First-principles data

Calculations on InB2NSb2 (P3m1) (in the GaB2NSb2 lattice) with PET-MAD-S 1.6 (machine-learned potential) yield a G_VRH of 44.51 GPa, a Young's modulus E in the Hill approximation of 120.8 GPa, an elastic stiffness coefficient c11 of 241.9 GPa, an elastic stiffness coefficient c12 of 91.84 GPa, an elastic stiffness coefficient c13 of 76.68 GPa and an elastic stiffness coefficient c33 of 296.9 GPa.

With DFT-PBEsol, we obtain for Zr3SrBaO8 (Cm) (remark: doubtful) a hole effective mass mh* harmonically averaged over directions of 3.188 m_e.

Calculations on Cu16Rh4TiTa3 (P-43m) (4 GPa) with BEEF-vdW yield a mean density of states in a window of roughly ±0.4 eV centred on EF of 0.463 states/eV per atom.

With PET-OMat-S (machine-learned potential), we obtain for NbTaCN (R-3m) an elastic stiffness coefficient c44 of 134.2 GPa, a Poisson's ratio (Voigt–Reuss–Hill average) of 0.297, a vL (polycrystal) of 6.551 km s⁻¹, an aggregate shear-wave velocity VS of 3.518 km s⁻¹ and a ΘD (elastic) of 522.2 K.

With DFT-PBEsol, we obtain for GaV2C MAX phase (uniaxial strain ∥ [1-100]: +1%) a V/N of 11.7 A^3/atom.

Calculations on MnZrGe (I4/mmm) (uniaxial strain ∥ [001]: +1.5%) with DFT-PBEsol yield a theoretical Eg of 0.00 eV.

Calculations on CdHgSTe (P3m1) (+1.5% biaxial strain in the (11-20) plane) with DFT-r2SCAN (remark: without LO-TO splitting) yield a maximum zone-center phonon frequency (no LO-TO splitting) of 229 cm⁻¹.

Calculations on Fe2Sr2NaN3 (C2/c) (uniaxial strain ∥ [100]: -4.5%) with DFT-PBEsol (remark: doubtful: the gap is so narrow that the bands may be inverted) yield a hole effective mass mh* harmonically averaged over directions of 0.888 m_e.